crystal	space group	functional	remark	bandgap difference (lowest direct − fundamental, DD-r2SCANH) [eV]
Ba₃Pb₂B₃O₉Cl	C222₁	DD-r²SCANH with spin-orbit coupling	-	0.02
Cd₂MgTe₃	Imm2	DD-r²SCANH with spin-orbit coupling	-	0.00
NdK₂As₅O₁₅	Cc	DD-r²SCANH	4f levels left out	0.00
VO₅As	Cc	DD-r²SCANH with spin-orbit coupling	-	0.00
LiGaO2	Pna21	DD-r²SCANH with spin-orbit coupling	-	0.00
AlHg₂CuS₄	I4̄	DD-r²SCANH with spin-orbit coupling	-	0.00
2H-SnS2	P-3m1	DD-r²SCANH with spin-orbit coupling	-	0.45
chalcopyrite ZnSiAs₂	I4̄2d	DD-r²SCANH with spin-orbit coupling	-	0.00
Sc₂GeO₅	C2/c	DD-r²SCANH with spin-orbit coupling	-	0.00
V₂Mg₃O₈	Cmce	DD-r²SCANH	-	0.01
AgCsO	I4/mmm	DD-r²SCANH with spin-orbit coupling	-	0.00
Al₂Cu₂SeS₃	C2	DD-r²SCANH with spin-orbit coupling	-	0.00
CrLa₂O₆	C2/c	DD-r²SCANH with spin-orbit coupling	-	0.01
defect chalcopyrite Al₂HgTe₄	-	DD-r²SCANH with spin-orbit coupling	-	0.00
double perovskite Ca₃TeO₆	-	DD-r²SCANH with spin-orbit coupling	-	0.30
TiAl₂O₅	Pnma	DD-r²SCANH	-	0.00
defect chalcopyrite In₂HgTe₄	I4̄	DD-r²SCANH with spin-orbit coupling	-	0.00
LuScB₂O₆	R3̄	DD-r²SCANH with spin-orbit coupling	-	0.00
NbCuK₂S₄	Fddd	DD-r²SCANH with spin-orbit coupling	-	0.20
MgZn2Te3	Cc	DD-r²SCANH with spin-orbit coupling	-	0.00
Zn₂CdMgTe₄	I4̄	DD-r²SCANH with spin-orbit coupling	-	0.00
ThNCl	P4/nmm	DD-r²SCANH with spin-orbit coupling	-	0.31
ScGaO3	C2/m	DD-r²SCANH with spin-orbit coupling	-	0.00
NdKGeS₄	P2₁	DD-r²SCANH	4f levels left out	0.15